Simulation summary

According to RPBE//rev-vdW-DF2, H₂O* dissociation to OH* + H* on O/Ru(0001) with 7.9 O atoms/nm² (1.02 nm² cell) has an activation barrier relative to the adsorbed reactant of 1.15 eV, a reverse activation energy relative to the separately adsorbed products of 0.44 eV, an E_TS − E(gas-phase reactant) of 0.88 eV and a transition-state energy relative to that on the clean surface, both referenced to the gas phase of 0.17 eV.